| crystal | symmetry | system | functional | result |
|---|---|---|---|---|
| Ta3Ge5Si | C2 | (001) facet, 13.5 Å film | CHGNet 0.3.0 (machine-learned potential) | surface energy σ 0.74 J/m2 |
| AlGaInSb3 | Imm2 | (100) facet, 11.1 Å film | PBE | EA 4.06 eV |